Computed values

Task: estimate the RPBE on r²SCAN+rVV10 geometries result for a shorted capacitor of polar (Pca21) ZrO2 (001) between Ti-ended TiN(111) electrodes (8 cation planes thick, rock-salt TiN strained to fit the film, abrupt single-domain model, polarization counted from cubic fluorite, with 1/2 O removed and 1/2 N added for each outermost cation at its top interface, polarized away from the top interface) (remark: not checked against measurements; a band edge is near the Fermi level in r2SCAN+rVV10, so carriers may spill into the film; electrons in the film probably pin an interface's barrier; a band edge is near the Fermi level in r2SCAN+rVV10, so carriers may spill into the film in the reference capacitor; electrons in the film probably pin an interface's barrier in the reference capacitor).
Answer: shift in the top-electrode electron injection barrier, referenced to the stoichiometric interface 0.13 eV

Q: What does r²SCAN on HSE06 geometries give for H_i–S_N in c-BN (charge +1, spin 1/2, about Cs symmetry, nucleus: N with 4 B at 1.53 to 1.57 Å, 3.6 Å from the atom with the most spin, mean of 2 alike) (remark: this charge is never the stable one; in a test radical the isotropic part was over 25% off the all-electron value)?
A: The a_iso(¹⁴N) is 7.77 MHz and the ¹⁴N anisotropic hyperfine constant b (A∥ = a + 2b) is 0.53 MHz.

Task: estimate the r²SCAN result for a Zn atom (bonded to 4 O; 2.54 Å from the defect) at interstitial H (charge -1; as a hydroxyl; nearest metals Zn at 2.4 Å, Zn at 2.5 Å, Zn at 2.7 Å, Zn at 2.8 Å and In at 2.8 Å) in amorphous In-Zn oxide (In:Zn = 1:5) (remark: such values missed their lab check; a learned potential made the glass; it may ionize in a larger cell; metals trap two of the electrons, and in HSE06 such forms are almost never as stable as charge +1; includes a lasting rearrangement of the glass).
Answer: ⁶⁷Zn quadrupole coupling constant (C_Q) 32.7 MHz and electric field gradient asymmetry parameter 0.20

Task: estimate the HSE06 ΔSCF on r²SCAN geometries result for a Ga atom (with a share of the trapped electrons; neighbours O at 1.88, 1.93 and 2.02 Å; nearest metal Zn at 2.65 Å; 1.6 Å from the defect) at an O vacancy (charge 0; the missing O was bonded to 1 In, 1 Ga and 1 Zn; nearest metals Zn at 1.6 Å, Ga at 1.6 Å, In at 2.2 Å, Ga at 3.2 Å and Ga at 3.7 Å) in amorphous indium gallium zinc oxide with an atomic ratio of In:Ga:Zn = 3:2:1 (remark: not checked against measurements; a learned potential made the glass).
Answer: XPS chemical shift ΔE_b of the Ga 2p level relative to its mean in the defect-free film -0.51 eV

Task: estimate the ωB97X-D3(BJ) result for the gas-phase reaction HfCp2Cl2 + Si(NH2)4 → Hf(NH2)Cp2Cl + SiCl(NH2)3 (second reactant: a molecular model of an amino group; surface modeled: silicon nitride).
Answer: new Hf–N bond length in the first product 2.05 Å, Mayer bond order (MBO) of the newly formed Hf–N bond in the first product 1.17, first product's Hirshfeld charge on hafnium 0.53 e, r(Si–Cl) for the bond formed in the second product 2.07 Å, Mayer bond order (MBO) of the newly formed Si–Cl bond in the second product 1.10 and Hirshfeld charge on Si in the second product 0.44 e

Q: What does HSE give for Va_O–C_Si in low quartz (SiO2) (overall spin moment 0 μB when the defect charge is -2, 1 μB when it is -3, metastable arrangement when it is -2) (remark: it has rearranged away from the named sites; an unsure charge correction; such energies were too low in their lab check)?
A: The vertical defect-to-conduction-band transition energy, initial charge -3 is 2.88 eV and the vertical PL energy, valence band hole captured by the defect at q = -3 is 4.94 eV.

Task: estimate the PBE0-D3(BJ) on r²SCAN+rVV10 geometries result for one NH3 molecule in a-TiSi2O6 (remark: not checked against measurements; a learned potential made the glass; in some cells one of the path's saddles is unconfirmed, so the barrier may be too low, or a lower path may be missing, or counted from a lower form of the glass).
Answer: median activation energy of permeability for 5 model cells (peak of the lowest-barrier path across the glass, gas-phase reference) 0.35 eV and activation energy for diffusion, from the most stable site to the top of the easiest path through the glass (median of 5 cells) 1.36 eV

Task: estimate the rev-vdW-DF2 with HSE06 band edges result for Pt_i in InAl3As4 (P-43m) (chemically ordered alloy, elemental reservoirs (Δμ_i = 0 for all species)) (remark: a lower state may be missing; not checked against measurements).
Answer: defect formation energy E^f for a mid-gap Fermi level 1.43 eV and q minimizing the formation energy E_f(q) at E_F = E_g/2 above the VBM 0.00 e

Q: What does harmonic transition-state theory on r²SCAN+rVV10//rev-vdW-DF2 give for the surface step RhCl(CO)2* + O* → RhCl(CO)* + CO2* on the (100) face of rhodium (remark: the same calculation in rev-vdW-DF2 missed its lab check on barriers; the saddle is only one stage's, and another may be higher; a lower path, on which other bonds change too, may exist; DFT didn't follow the whole path)?
A: The 200 °C forward rate constant per site at unit coverages, log10(k/s⁻¹) is -2.4, the 300 °C forward rate constant per site at unit coverages, log10(k/s⁻¹) is 0.3, the 400 °C forward rate constant per site at unit coverages, log10(k/s⁻¹) is 2.1 and the log₁₀(k_−1/s⁻¹), reverse step, per site with θ = 1 for each reacting adsorbate, T = 300 °C is 4.3.

Task: estimate the optB86b-vdW result for a bilayer of ZrSSe (S-Zr-Se from the bottom) sliding from AbC AbC to AbC BcA stacking (registry given bottom first, anions in caps) (remark: not checked against measurements).
Answer: lattice constant a (taken from the isolated layer and kept fixed) 3.708 Å, change in the potential step ΔV = V(vacuum above) − V(vacuum below) -55.2 mV and switchable P_2D (half the absolute change in vertical dipole per area) 0.244 pC/m

Q: What does r²SCAN give for interstitial Pt in amorphous HfO2 (charge state q = -1, lowest-energy site per supercell, averaged over supercells) (remark: a learned potential made the glass)?
A: The Pt Bader charge is -0.54 e and the M_tot is 1 μ_B.

Task: estimate the HSE06+D3(BJ)//r²SCAN+rVV10 result for a single Zr adatom on monolayer 1T-HfS2 (remark: the same calculation in r2SCAN+rVV10 missed its lab check on metal adatoms).
Answer: atomic adsorption energy with respect to the isolated atom (negative means binding) -5.151 eV